Calculated properties

Compound, Space group, System, Functional, Lattice thermal conductivity within one 100 nm grain (a) [W/(m K)], Lattice thermal conductivity within one 100 nm grain (b) [W/(m K)], Lattice thermal conductivity within one 100 nm grain (c) [W/(m K)]
Ba2Hf3S8, C2/m, at 300 K, r²SCAN+rVV10, 1.5, 1.7, 2.1